r2SCAN+U gives V4Zn2O9 (C2/m, monoclinic) (remark: the magnetic order is undecided) a net spin moment of 0.00 μB/atom.

r2SCAN+U predicts that Li2CoC2O6 (Fdd2, orthorhombic) has a net spin moment of 0.00 μB/atom.

HSE06+D3 gives HgSb4Te7 (P-3m1, trigonal) a net spin moment of 0.00 μB/atom.

r2SCAN gives Y2PS (R-3m, rhombohedral) a net spin moment of 0.00 μB/atom.

r2SCAN+rVV10 predicts that SrMo2O12As2 (P2_1/c, monoclinic) has a net spin moment of 0.00 μB/atom.

r2SCAN+rVV10 predicts that Li2Ca3Zn2P4 (P-3m1) has a net spin moment of 0.00 μB/atom.

r2SCAN+rVV10 gives HoTe (Pm-3m, cubic) (remark: 4f moments left out) a net spin moment of 0.36 μB/atom.

r2SCAN predicts that Ca4GaSn3 (Pmm2) has a net spin moment of 0.00 μB/atom.

r2SCAN gives HfP (Fm-3m, cubic) a net spin moment of 0.00 μB/atom.

r2SCAN+rVV10 predicts that MoLuO4 (P-1, triclinic) has a net spin moment of 0.00 μB/atom.

r2SCAN+rVV10 gives In3AsP2 (Cc, monoclinic) a net spin moment of 0.00 μB/atom.

HSE06 predicts that Zn3TeSe2 (Cc) has a net spin moment of 0.00 μB/atom.

HSE06 predicts that PbBa2TeO6 (C2/m, monoclinic) has a net spin moment of 0.00 μB/atom.

rev-vdW-DF2 predicts that HCl phase III has a net spin moment of 0.00 μB/atom.

r2SCAN predicts that Tl3SiTe3 (P-1, triclinic) has a net spin moment of 0.00 μB/atom.

r2SCAN predicts that Ru2Sr7NaO12 (R32, rhombohedral) has a net spin moment of 0.00 μB/atom.

r2SCAN gives ordered ZnSe0.8S0.2 (R3m, rhombohedral) a net spin moment of 0.00 μB/atom.

r2SCAN+U gives Mn7F16 (C2/m, monoclinic) (remark: the magnetic order is undecided) a net spin moment of 0.22 μB/atom.

r2SCAN+U gives ZnFe(CO3)2 (R-3) a net spin moment of 0.00 μB/atom.

r2SCAN gives GaAgSeS (Cc, monoclinic) a net spin moment of 0.00 μB/atom.

r2SCAN+rVV10 predicts that HfBa4As4 (P4_2/nmc, tetragonal) has a net spin moment of 0.00 μB/atom.

r2SCAN gives VLuO3 perovskite a net spin moment of 0.40 μB/atom.

r2SCAN gives Ca2RuH6 (Fm-3m) a net spin moment of 0.00 μB/atom.

r2SCAN+rVV10 gives ordered PdSe0.5S0.5 (P-4, tetragonal) a net spin moment of 0.00 μB/atom.